First-principles data

## Hf₃SiC in Cmcm, No. 63
DFT-HSE06 results
theoretical band gap: 0.00 eV

## SrSiO3 in Pna21, (010) surface, 11.3 Å film
DFT (LDA) results
conduction band minimum below the vacuum level: 1.35 eV

## stannite Cu2HgGeS4 in I-42m
PBEsol+D3(BJ) results
theoretical HOMO-LUMO gap: 0.030 eV

## Pb₂FeLiO₆ in C2/c, No. 15
DFT-PBEsol results
remark: not the ground state
formation energy: -1.08 eV/atom

## ordered Sn₀.₅Ge₀.₁₈₇₅Si₀.₃₁₂₅ in Pm, No. 6
DFT-PBEsol results
DOS near EF (about ±0.4 eV): 0.132 states/eV per atom

## Zn₂AgAu₂Ca in P3̄m1, No. 164
DFT-HSE06 results
DOS near EF (about ±0.4 eV): 0.325 states/eV per atom

## BiCuRb₅Sb in R3m, No. 160
r2SCAN0 results
theoretical band gap: 1.83 eV

## (101) Zn₄Pd₅Zr surface in P4/mmm, No. 123, 11.8 Å slab
BEEF-vdW results
work function: 4.39 eV

## Ti₅Te₄ in I4/m, No. 87, Cu_Ti (12-fold site), sublattice concentration 1/15
DFT-PBEsol results
DOS near EF (about ±0.4 eV): 0.781 states/eV per atom

## IrKS₂ in R3̄m, No. 166, neutral Sᵢ, 28-site supercell
DFT-r2SCAN results
largest host-atom relaxation distance: 0.536 Å

## Mg14NiSn in Amm2, neutral Sn interstitial, 32-atom cell
DFT-HSE06 results
DOS near EF (about ±0.4 eV): 0.342 states/eV per atom

## AgCu2AsSe3S in Cm
DFT-r2SCAN results
density: 5.494 g/cc
average nearest-neighbour interatomic distance: 2.348 Å
avg. distance from S to its 4 NNs: 2.330 Å
avg. distance from Se to its 4 NNs: 2.467 Å

## NbTi₃C₂N₂ in R3m, No. 160, P_C (next to 6 Ti), sublattice concentration 1/8
DFT-r2SCAN results
ΔE_sub: 1.54 eV

## Zr2PdAl in P4/mmm, (110) surface, 4.2 Å film
DFT-HSE06 results
remark: doubtful: it includes the strain energy of another functional's geometry
surface energy: 1.62 J/m²

## IrV₂WO₈ in Imm2, No. 44
HISS results
net magnetization: 0.25 μ_B/atom

## cubic double perovskite strontium aluminum niobate, Cr_Al, sublattice concentration 1/4
evGW0@r2SCAN results
theoretical max. energy gap near EF: 3.971 eV
theoretical HOMO-LUMO gap: 3.971 eV

## Ag5Cu2 in I4/mmm, (101) surface, 11.3 Å film
EAM (force field) results
surface energy: 1.18 J/m²

## Ag2HPO4 in P3112
MACE-MPA-0 (machine-learned potential) results
formation energy: -1.38 eV/atom

## ordered Hf₀.₅Ti₀.₅S₂ in C2/m, No. 12
HISS results
theoretical band gap: 1.53 eV

## (010) IrCuS₂ surface in P2₁/m, No. 11, 12.5 Å slab
DFT-HSE06 results
theoretical band gap: 1.13 eV

## AuPd₅Mg₄ in P4/mmm, No. 123
DFT-r2SCAN results
formation energy: -0.63 eV/atom

## CsRbZn2P2 in P-3m1
DFT-HSE06 results
unit-cell parameter a: 4.121 Å
c: 11.28 Å
density: 4.114 g/cc
average nearest-neighbour interatomic distance: 2.816 Å
shortest interatomic contact: 2.379 Å

## Pt₂WTiSi₄ in P4/mmm, No. 123, neutral V_Pt (next to 2 Pt, 8 Si and 4 W), 32-site supercell
HSE12s results
DOS near EF (about ±0.4 eV): 0.413 states/eV per atom

## Al₄TaTi in Cmcm, No. 63, Ag_Ti, sublattice concentration 1/6
DFT-PBEsol results
ΔE_sub: 1.70 eV

## Cr2AgSe4 in I41/amd, Cd substituting for Ag, 1 in 4
PBEsol+DMFT results
largest lasting magnetic moment of any d shell in the paramagnetic regime: 3.159 Bohr magnetons
largest unscreened (instantaneous) d-shell local moment: 3.390 Bohr magnetons

## NbSi₄C₅ in I4̄m2, No. 119, Ge_C (site 2 of 3), sublattice concentration 1/25
r2SCAN+SOC results
DOS near EF (about ±0.4 eV): 0.283 states/eV per atom

## Al₃Ir₂ in P3̄m1, No. 164, neutral Irᵢ, supercell of 45 atoms, under aluminum-rich conditions
r2SCAN+SOC results
formation energy: -0.06 eV

## Pd3AgS4 in P42/m, neutral S interstitial, 32-atom cell, from the pure elements
DFT-r2SCAN results
formation energy: 1.44 eV

## SnPb₇S₈ in I4/mmm, No. 139
DFT-PBEsol results
theoretical HOMO-LUMO gap: 0.000 eV

## SrBaGeAs₂ in P2₁, No. 4
HSEsol results
remark: doubtful: it includes the strain energy of another functional's geometry
excess enthalpy over a mechanical mixture of P21/c Ba₂GeAs₂ and P21/c Sr₂GeAs₂: 6.399 meV per atom

## Y8P4Se3 in C2/m, neutral Y vacancy (next to 3 P and 2 Se), 30-atom cell
DFT-r2SCAN results
average outward displacement of the defect's nearest neighbors: 0.015 Å
largest host-atom relaxation distance: 0.083 Å

## ScHf2NbO8 in C2, N substituting for O (4-fold site), 1 in 16
DFT-HSE06 results
theoretical max. energy gap near EF: 2.126 eV
theoretical HOMO-LUMO gap: 1.888 eV
net magnetic moment of the simulation cell (spin only): 1 Bohr magnetons
maximum site-projected spin moment: 0.575 Bohr magnetons